LDA gives carbon on the germanium site (site 4 of 4) in Ge2Si5 (Imm2) (on 1 of 8 sublattice sites) (remark: doubtful: it includes the strain energy of another functional's geometry) a ΔE_sub of 1.26 eV.